Simulation summary

According to rev-vdW-DF2, the cyclo[CH(SiCl2)CHCHCHCH] ring adsorbed on Si-terminated PtSi(011) (b < a < c setting) has a net Bader charge on the adsorbate of -0.86 e, a work function change on adsorption (one adsorbate per 1.58 nm²) of -0.20 eV and a highest harmonic wavenumber of the adsorbate of 3103 cm-1.
At the r2SCAN+rVV10 level, O3-adsorbed α-quartz SiO2 (0001) surface, 9.7 geminal silanol groups/nm² (undissociated, 0.70 molecules/nm²) shows a net Bader charge on the adsorbate of -0.02 e and a vacuum level shift on adsorption of -0.22 eV.
At the rev-vdW-DF2 level, MoI* on O-precovered Mo(110), 6.2 O nm⁻² (slab area 1.12 × 10⁻¹⁴ cm² per cell) shows a net Bader charge on the adsorbate of -0.17 e, a work function change on adsorption of -0.49 eV and a highest harmonic wavenumber of the adsorbate of 228 cm-1.
According to r2SCAN+rVV10, MeNH2 adsorbed on bare α-Al2O3(0001) (coverage 0.73 per nm², intact) has a net Bader charge on the adsorbate of 0.04 e and a vacuum level shift on adsorption of -0.78 eV.